formula	space group	theory	atomic volume [Å3/atom]
Al5Nb3O12	P63/mmc	r²SCAN+rVV10	9.8
As2 Cs2 Er2 O12 W1	P212121	PBE0	18.2